First-principles data

beta-BeO
functional: r²SCAN
lowest ω_opt(Γ) (< 0 if imaginary): 188.8 cm-1
relative permittivity εr (electronic contribution, averaged over directions): 2.878
static refractive index n(0) averaged over directions: 1.696
refractive index difference ne − no: -0.014
experiment: BeO (bromellite, P63mc): size of the birefringence 0.015 (at 589 nm); BeO (hexagonal, P63mc): refractive index 1.719 (293 K); BeO (wurtzite, P63mc): electronic permittivity 2.95

Sc₃TaO₇ in C222₁, orthorhombic
functional: r²SCAN
lowest ω_opt(Γ) (< 0 if imaginary): -59.32 cm-1
relative permittivity εr (electronic contribution, averaged over directions): 4.689
static refractive index n(0) averaged over directions: 2.166

YHBr₂ in P6₃/mmc, hexagonal, +1.2% (0001) biaxial strain
functional: HSE06+D3
lowest ω_opt(Γ) (< 0 if imaginary): 14.18 cm-1

Ba4AuGa in P4/mmm
functional: MACE-MPA-0 (machine-learned potential)
lowest ω_opt(Γ) (< 0 if imaginary): 22.46 cm-1

V₂GaN in R-3m, rhombohedral
functional: PBEsol
lowest ω_opt(Γ) (< 0 if imaginary): 123.2 cm-1
basal-plane ρe-ph at 300 K: 28.41 uOhm cm
ρph(300 K) along c: 27.89 uOhm cm
λ: 0.670
electron MFP at 300 K: 2.754 nm

CdIn₂HfO₆ in R3, rhombohedral
functional: r²SCAN
lowest ω_opt(Γ) (< 0 if imaginary): 103.5 cm-1
relative permittivity εr (electronic contribution, averaged over directions): 4.388
static refractive index n(0) averaged over directions: 2.095
refractive index difference ne − no: -0.071

ScAuS₂ in P3m1, trigonal
functional: PET-MAD-S 1.6 (machine-learned potential)
lowest ω_opt(Γ) (< 0 if imaginary): -68.08 cm-1

Tl2LiYI6 in Fm-3m
functional: PBEsol
lowest ω_opt(Γ) (< 0 if imaginary): -41.93 cm-1

TiNb₂Ru₂N₅ in P3m1, trigonal
functional: PET-OMAD-S (machine-learned potential)
lowest ω_opt(Γ) (< 0 if imaginary): -170.5 cm-1

antiperovskite La₃InO in Pm-3m, cubic, at a pressure of 1.5 GPa
functional: r²SCAN
lowest ω_opt(Γ) (< 0 if imaginary): 90.14 cm-1

zinc-blende HgS, under uniaxial strain of +0.5% in the [001] direction
functional: PET-MAD-S 1.6+D3(BJ) (machine-learned potential)
lowest ω_opt(Γ) (< 0 if imaginary): 156.6 cm-1

Nb₂Pt₃ in Immm, orthorhombic
functional: HSE06
lowest ω_opt(Γ) (< 0 if imaginary): 83.75 cm-1

RhPt₂Cu in Pmmm, orthorhombic
functional: HSE06
lowest ω_opt(Γ) (< 0 if imaginary): 63.66 cm-1

TaNbCu2Si4 in P4mm
functional: PET-OMAD-S (machine-learned potential)
lowest ω_opt(Γ) (< 0 if imaginary): 113.4 cm-1

Ti₃Pt₃Ge₂C in I-4m2, tetragonal
functional: PBEsol
lowest ω_opt(Γ) (< 0 if imaginary): 66.71 cm-1

YLuInF₇ in Amm2, orthorhombic
functional: SevenNet-0 (machine-learned potential)
lowest ω_opt(Γ) (< 0 if imaginary): -44.66 cm-1